Calculated properties

1. YVO4 [I41/amd], Br substituting for O, 1 in 24: PBEsol+U total magnetization of the cell 1 Bohr magnetons, maximum site-projected spin moment 0.934 Bohr magnetons
2. Ni2AuSn4 [R-3m], (11-20) surface, 10.5 Å film: HSEsol workfunction 4.6 eV
3. SiTiZr [I4/mmm]: GGA-PBEsol (remark: without LO-TO splitting) highest phonon wavenumber at q = 0 (without LO–TO splitting) 345 cm-1
4. Ag₂In₂SSeTe₂ [C2]: GGA-PBEsol compression modulus 47 GPa
5. YGe3 [Cmcm]: GGA-PBEsol formation energy -0.5 eV/atom
6. Cd₇MgSSe₇ [P3m1], Cd-site Al (Al_Cd) (site 6 of 7), 1 out of 21: r²SCAN+SOC (remark: doubtful: it includes the strain energy of another functional's geometry) energy of substitution 0.5 eV
7. Cd₂S₂Se₃Zn₃ [R3m], (11-20)-oriented surface, 4.0 Å thick film: LDA electron affinity (EA) 3.8 eV
8. MgCd2S3 [Cm], Ga substituting for Cd (site 4 of 4), 1 in 12: HSE calculated largest eigenvalue gap in the neighborhood of the Fermi level 2.518 eV, calculated highest occupied to lowest unoccupied eigenvalue gap 0.000 eV
9. tetragonal lanthanum vanadate, vanadium-site Na (Na_V), 1 out of 6: r²SCAN+rVV10 energy of substitution 9.9 eV
10. F₆Fr₃Lu [I4/m], neutral vacant F site (Va_F) (6-fold site), supercell of 30 atoms: GGA-PBEsol (remark: doubtful) calculated largest eigenvalue gap in the neighborhood of the Fermi level 3.812 eV
11. CGe₉ [Cm], (010)-oriented surface, 5.8 Å thick film: GGA-PBEsol surface energy σ 1.0 J/m²
12. La₂Sc [R32], La-site Ca (Ca_La) (next to 6 La and 6 Sc), 1 out of 16: HSE energy of substitution 0.4 eV
13. Hf₂N₄TiZr [P3m1], (11-20)-oriented surface, 4.6 Å thick film: SOGGA calculated band gap 0.0 eV
14. Rh3Co4 [R3m], (11-20) surface, 6.5 Å film: vdW-DF-C09 D(E) averaged from about 0.2 eV below to about 0.2 eV above E_F 1.470 states/eV per atom, spin polarization near the Fermi level -20.79 %, maximum site-projected spin moment 1.894 Bohr magnetons
15. Bi₂InPd₆, (10-10) surface slab, approximately 13 Å thick, indexed in the ordered unit cell, with Ag on the outermost Pd sites: GGA-PBEsol average distance from each atom to its closest neighbor 2.709 Å, thickness between the outermost atoms 11.23 Å, distance from a substituted site to the nearest host atom in the film 2.815 Å
16. Rh₅V₄ [I4/mmm], (100)-oriented surface, 8.0 Å thick film: HSE12 (remark: doubtful: it includes the strain energy of another functional's geometry) surface energy σ 2.7 J/m²
17. AgCo₂Ru [P3m1], (11-20)-oriented surface, 6.6 Å thick film: LDA (remark: doubtful: it includes the strain energy of another functional's geometry) surface energy σ 2.6 J/m²
18. Ag₂BInSe₄ [I-4]: SCAN+rVV10 effective mass of electrons 0.11 m₀
19. GaAl2B2N5 [Imm2]: sX-LDA calculated band gap 3.7 eV
20. Hf₂N₂Se [Immm]: r²SCAN formation energy -1.9 eV/atom
21. C₂N₆Nb₃Ti₅ [Pm], Nb-site Hf (Hf_Nb) (next to 1 C and 5 N), 1 out of 6: r²SCAN (remark: doubtful) energy of substitution -1.3 eV
22. Rb3FeO3 [C2/m]: PBEsol+DMFT maximum dynamically screened moment of a d shell in the paramagnetic state 4.644 Bohr magnetons, instantaneous d-shell moment (maximum over sites) 4.677 Bohr magnetons
23. Y6ScInN8 [P2/m], P substituting for N (site 3 of 4), 1 in 16: DD-PBE0 calculated largest eigenvalue gap in the neighborhood of the Fermi level 1.177 eV, calculated highest occupied to lowest unoccupied eigenvalue gap 1.177 eV
24. HfIrCoAl [F-43m], (110) surface, 8.7 Å film: r²SCAN D(E) averaged from about 0.2 eV below to about 0.2 eV above E_F 0.476 states/eV per atom, spin polarization near the Fermi level 9.93 %, maximum site-projected spin moment 1.321 Bohr magnetons
25. Ca₅S₆Sr [C2/m], S-site As (As_S) (site 2 of 2), 1 out of 24: r²SCAN (remark: doubtful: two programs disagree under PBEsol) maximum site-projected spin moment 0.559 Bohr magnetons
26. Pt₂PuSi₂ [P4/nmm], (100)-oriented surface, 4.2 Å thick film: SOGGA (remark: not the ground state) workfunction 4.3 eV
27. CuRh₃Sc₄ [P4/mmm]: SevenNet-l3i5 (machine-learned potential) (remark: without LO-TO splitting) highest phonon wavenumber at q = 0 (without LO–TO splitting) 298 cm-1
28. Co₄MnNi₈ [C2/m], (100)-oriented surface, 11.7 Å thick film: GGA-PBEsol workfunction 4.6 eV
29. Zr2NbAg [P4/mmm], (110) surface, 9.6 Å film: r²SCAN average distance from each atom to its closest neighbor 2.857 Å, slab thickness between the outermost nuclei 7.284 Å, shortest nearest-neighbor distance 2.814 Å
30. ordered Ta₀.₈Nb₀.₂C [I4/m], (001)-oriented surface, 8.9 Å thick film: HSE12s workfunction 3.4 eV
31. Cu₉Mg₂Y [C2/m]: optB88-vdW D(E) averaged from about 0.4 eV below to about 0.4 eV above E_F 0.408 states/eV per atom
32. F₄FeMg [C2/c]: r²SCAN magnetization M 0.7 μB per atom